clean TiO$_2$ anatase (101), ordered monolayer of the thiol C6HF5S (R-SH → RS* + H*, R = pentafluorophenyl, H* on a surface anion), 1-molecule cell, 2.58 molecules/nm²; rev-vdW-DF2; mean number of adsorbate–substrate bonds 2 per molecule; d(S_mol–Ti_surf) 2.45 angstrom; d(F_mol–Ti_surf) 2.52 angstrom